Within optB88-vdW//rev-vdW-DF2, *CH2OH → *CHOH + *H on the Si/Ti-terminated Ti5Si3(0001) facet (remark: not checked against measurements; the program warned about an electronic state) is found to have a surface reaction energy ΔE, each adsorbate in its own cell of -0.69 eV.
Within rev-vdW-DF2, the elementary step CF3CHO* + * → CF3CO* + H* on Rh(111) (remark: not checked against measurements) is found to have a surface reaction energy ΔE, each adsorbate in its own cell of -0.45 eV.
Within optB88-vdW//rev-vdW-DF2, the reaction MoO2F2* + Si* → MoO2F* + SiF* on Mo(110) (remark: this method puts whole depositions too far uphill) is found to have a surface reaction energy ΔE, each adsorbate in its own cell of -0.45 eV.
The reaction O-H* + HfCl4 → O-HfCl3* + HCl at a full inhibitor layer of (dimethylamino)trimethylsilane (bound by SiMe3(NMe2) + H* → SiC3H9* + C2H7N; 2.7 per nm²) on amorphous MoO3 with 4.1 OH per nm² (a model of molybdenum's native oxide) (1.46 nm² cell) was studied in rev-vdW-DF2//r²SCAN+rVV10 (remark: not checked against measurements; a surface atom is drawn up, over an unknown barrier; one patch of a glass that a learned potential made), where its reaction energy from the separated reactants to the separated products equals 0.36 eV.
The reaction HfCl4 → HfCl4* (between the inhibitors) at a full inhibitor layer of (dimethylamino)trimethylsilane (bound by SiMe3(NMe2) + H* → SiC3H9* + C2H7N; 3.4 per nm²), less one molecule per cell, on amorphous InGaZnO4 surface bearing 6.9 OH groups per nm² (1.16 nm² cell) was studied in HSE06-D3(BJ)//r²SCAN+rVV10 (remark: not checked against measurements; one patch of a glass that a learned potential made; the slab has a lower form), where its ΔE, separated reactants → adsorbed products equals -2.40 eV.
Within ωB97M-V//r²SCAN+rVV10, the reaction O-H* + O-SiPh(OMe)2* → (O)2SiPh(OMe)* + MeOH (later ligand exchange; following O-H* + SiPh(OMe)3 → O-SiPh(OMe)2* + MeOH; the grafted Si is bonded to one O of the surface) on amorphous SiO2 with 4.1 OH per nm² (1.45 nm² cell) (remark: not checked against measurements; one patch of a glass that a learned potential made) is found to have a reaction energy to infinitely separated products (best site among those sampled) of 0.80 eV.
the reaction CCHCHCHC(C)CHC* → CCHC(C)CHCCHC* + H* on Ru(10-11) was studied in optB88-vdW//rev-vdW-DF2 (remark: not checked against measurements), where its surface reaction energy ΔE, each adsorbate in its own cell equals -0.35 eV.
The reaction CHO2* → H* + CO2 at a full inhibitor layer of HCOOH (bound by HCOOH → CHO2* + ½ H2; 5.6 per nm²) on clean TiN(100) (1.78 nm² cell) was studied in r²SCAN+rVV10 (remark: this method missed its lab check on layers' densities and losses), where its reaction energy excluding product desorption equals 2.14 eV, its reaction energy to the separated products equals 2.91 eV and its energy of desorption of the volatile product equals 0.77 eV.